First-principles data

Task: estimate the r2SCAN result for an O atom (bonded to 2 In and 2 Zn; 3.28 Å from the defect) at interstitial H (charge -1; as H on metal; nearest metals Zn at 1.6 Å, Zn at 1.7 Å, Zn at 2.7 Å, Zn at 2.8 Å and In at 2.8 Å) in amorphous InZnO_x (In/Zn = 1/5) (remark: not checked against measurements; a learned potential made the glass; usually not the lowest form at this charge; without the cell's charged background, about 0.2 eV higher per unit of positive charge; with the core hole its sign may differ).
Answer: O 1s XPS binding energy shift (initial-state approximation) referenced to the mean of all O sites in the defect-free film 0.16 eV and initial-state oxygen 1s core-electron binding energy minus that of the same atom without the defect -0.03 eV

Q: What does LAK on r²SCAN geometries give for an O atom (neighbours Zn at 1.96 Å (which has 3 O), Zn at 2.03 Å (4 O), In at 2.18 Å (6 O), In at 2.37 Å (4 O); 3.49 Å from the defect) at an O vacancy (charge +1; the missing O was bonded to 3 In; nearest metals In at 2.0 Å, In at 2.3 Å, In at 2.4 Å, Ga at 3.3 Å and Ga at 3.7 Å) in low-density a-InGaZnO$_4$ (ρ = 4.75 g/cm³) (remark: a learned potential made the glass; this form is never the stable one in HSE06)?
A: The s-orbital spin population in the atom's PAW sphere is 0.007 electrons and the p-projected spin density integrated over the atomic PAW sphere is 0.073 electrons.

Q: What does LAK on r²SCAN geometries give for an O atom (bonded to 3 In; 2.57 Å from the defect) at interstitial H (charge -1; as H on metal; nearest metals Zn at 1.6 Å, Zn at 1.7 Å, In at 3.0 Å, Zn at 3.3 Å and In at 3.4 Å) in amorphous InZnO_x (In/Zn = 2/1) (remark: such values missed their lab check; a learned potential made the glass; usually not the lowest form at this charge)?
A: The ¹⁷O NMR quadrupolar coupling parameter C_Q is 3.77 MHz.

Q: What does RPBE//rev-vdW-DF2 give for Ir(211) with adsorbed IrF$_6$ (remark: the same calculation in rev-vdW-DF2 missed its lab check; some starts fell apart, so it may be short-lived)?
A: The binding energy to the surface (negative if bound) is -1.76 eV and the formation energy referenced to solid Ir and gas-phase HF and H$_2$ is 4.20 eV.

Task: estimate the r²SCAN+rVV10 result for epitaxial Mo strained to the in-plane lattice of V(110) (remark: this method missed its lab check on wetting; the slab's magnetism may be an artefact).
Answer: energy change per atom on transferring metal from its unstrained bulk to monolayer 2 0.29 eV and energy change per atom on transferring metal from its unstrained bulk to monolayer 3 0.19 eV

Task: estimate the rev-vdW-DF2//r²SCAN+rVV10 result for MoOCl4 adsorbed on a full inhibitor layer of aniline (bound by aniline → C6H6N* + ½ H2; 2.6 per nm²), less one molecule per cell, on clean molybdenum (110) surface (1.54 nm² cell) (remark: not checked against measurements).
Answer: molecular E$_{ads}$, negative for exothermic adsorption -5.55 eV

Q: What does r²SCAN+rVV10 give for the band of the antisymmetric C-H stretch of CH3 bonded to N (the highest in wavenumber of 3 such; one mode per cell) at the reacting site after the step O-H* + Hf(NEtMe)4 → O-Hf(NEtMe)3* + HNEtMe on SiO$_2$(101) (α-cristobalite, 4.9 single silanols/nm²) (1.6 nm² cell) (remark: the product may have lower forms)?
A: The bond length averaged over the stretching bonds is 1.090 angstrom and the Cartesian interatomic force constant along the bond is 30.4 eV/Å².

Q: What does ωB97M-V//ωB97X-D3(BJ) give for the gas-phase dissociative ionization e⁻ + Si(O)Me2 → Si(O)Me⁺ + CH3 + 2 e⁻ (remark: not checked against measurements)?
A: The thermochemical threshold at 0 K is 11.76 eV.

Task: estimate the HSE06+rVV10 on r²SCAN+rVV10 geometries result for Mo single atom on pristine 1T-phase PtSe$_2$ monolayer, free-standing (remark: not checked against measurements; a trap on the path costs more to leave).
Answer: through-sheet diffusion barrier from where the atom lands 0.10 eV

Task: estimate the scalar-relativistic LDA result for a homonuclear pair of neutral cobalt atoms in isolation (lowest electronic state found, relative to the separate atoms) (remark: not checked against measurements).
Answer: E$_{int}$ at R = 0.6 Å 584.3 eV, E$_{int}$ at R = 0.7 Å 318.5 eV, E$_{int}$ at R = 0.8 Å 181.6 eV, E$_{int}$ at R = 0.9 Å 104.7 eV, E$_{int}$ at R = 1 Å 60.01 eV and E$_{int}$ at R = 1.1 Å 33.16 eV

Q: What does PBEsol give for the V adatom on Al/V-terminated D022 Al3V(112) (ideal cut) (remark: the same calculation in r2SCAN missed its lab check on pure metals' adatoms; its lowest form is V on Al's site plus Al adatom; uses lower magnetic states in which it wasn't relaxed; this ideal face wouldn't be stable in equilibrium)?
A: The transition-state energy relative to the unreconstructed defect for migration perpendicular to [11$\bar{1}$] is 1.75 eV.

Task: estimate the PW6B95-D3(BJ)//ωB97X-D3(BJ) result for an intermediate of the gas-phase ligand exchange TiBr4 + Al(N(CH3)2)3 → Ti(N(CH3)2)Br3 + Al(N(CH3)2)2Br (singlet, with both the old and the new bonds) (remark: not checked against measurements).
Answer: enthalpy change from the free reactants at 298 K -122.4 kJ/mol

Task: estimate the PBEsol on r²SCAN geometries result for the recoil ejection of SiF3 from the surface of silicon (100) (clean p(2×2) asymmetric-dimer starting surface, HF uptake 6.8 nm⁻²) (kick along the outward normal to the group SiF3 as a whole, which has 1 Si-Si bond to the surface and whose Si lies 1.17 Å below the highest atom, 1.18 nm² cell at 0 K) (remark: the same calculation in r2SCAN missed its lab check on differences between elements' cohesive energies).
Answer: unrelaxed removal energy of neutral SiF$_3$ (all atoms fixed) 3.19 eV

Q: What does r2SCAN give for Sb on Ni's site in NiSi2 (Fm-3m) (remark: not checked against measurements)?
A: The diagonal component of the isotropic elastic dipole tensor, P$_{11}$ = P$_{22}$ = P$_{33}$ (positive for lattice expansion) is 28.9 eV.

Q: What does r²SCAN on r²SCAN+rVV10 geometries give for the adsorbed product of the step N-Hf(NEtMe)3* + N2H4 → N-Hf(NEtMe)2(NHNH2)* + HNEtMe (earlier: Hf(NEtMe)4 binds at N-H and loses NEtMe as HNEtMe) on (0001) surface of β-Si$_3$N$_4$ with NH$_2$ and NH coverages of 6.0 and 6.0 nm⁻² (coverage 0.67 per nm²) (remark: the product may have lower forms)?
A: The ΔE$_{vac}$ (adsorbate-covered minus adsorbate-free surface) is 0.34 eV.

Q: What does r²SCAN molecular dynamics give for one impact of a neutral 4 eV Xe atom on clean (111) surface of platinum (incident at 45° from the normal, on a line that passes 1.31 Å from Pt at the top and 1.61 Å from Pt at the top, slab at 0 K) (remark: one trajectory, not a mean)?
A: The kinetic energy of the retained atoms at the end of the 467 fs run is 0.40 eV, the final ΔE$_{pot}$ (t = 467 fs) is 0.65 eV and the final energy loss to the surrounding solid through damping after 467 fs is 0.33 eV.